Computed values

SnIn₂Mg (space group #123); r²SCAN; imaginary part of the interband dielectric function at 3 eV 6.9; imaginary part of the interband dielectric function at 5 eV 1.4
Sn₂AgMgLa (space group #119); r²SCAN; imaginary part of the interband dielectric function at 0.5 eV 44; imaginary part of the interband dielectric function at 0.75 eV 23; imaginary part of the interband dielectric function at 1 eV 17; imaginary part of the interband dielectric function at 1.25 eV 18; imaginary part of the interband dielectric function at 1.5 eV 16; imaginary part of the interband dielectric function at 2 eV 19
Bi₄PtNi (space group #14); r2SCAN+rVV10; imaginary part of the interband dielectric function at 3 eV 15; imaginary part of the interband dielectric function at 5 eV 6.1
Al₅Cu₂Hf (space group #139); r²SCAN; imaginary part of the interband dielectric function at 3 eV 26; imaginary part of the interband dielectric function at 5 eV 7.9
CuNi₂Mn (space group #123); r²SCAN; imaginary part of the interband dielectric function at 3 eV 13; imaginary part of the interband dielectric function at 5 eV 7.6
Nb2WRh (space group P4/mmm); r²SCAN; imaginary part of the interband dielectric function at 0.5 eV 67; imaginary part of the interband dielectric function at 0.75 eV 47; imaginary part of the interband dielectric function at 1 eV 46; imaginary part of the interband dielectric function at 1.25 eV 48; imaginary part of the interband dielectric function at 1.5 eV 48; imaginary part of the interband dielectric function at 2 eV 37
Zn (space group #194); r²SCAN; imaginary part of the interband dielectric function at 3 eV 11; imaginary part of the interband dielectric function at 5 eV 1.8
Ir₂MnMo (space group #123); r²SCAN; imaginary part of the interband dielectric function at 0.5 eV 36; imaginary part of the interband dielectric function at 0.75 eV 31; imaginary part of the interband dielectric function at 1 eV 31; imaginary part of the interband dielectric function at 1.25 eV 34; imaginary part of the interband dielectric function at 1.5 eV 41; imaginary part of the interband dielectric function at 2 eV 46